Calculated properties

ScInTe3 (Cmc2_1, #36), tungsten on the indium site | the study of a defect in HSE06 (with r²SCAN+rVV10's lattice and size correction) | defect's donor level by HSE06, below the conduction-band bottom 0.53 eV | defect's deepest level by HSE06, from the nearer band edge 0.53 eV
CuHg2InSe4 (Cm, #8), copper self-interstitial | a hydrogen-like model (on r²SCAN+rVV10's band mass) (remark: a hydrogen-like estimate) | defect's donor level by HSE06, below the conduction-band bottom 0.01 eV | defect's deepest level by HSE06, from the nearer band edge 0.01 eV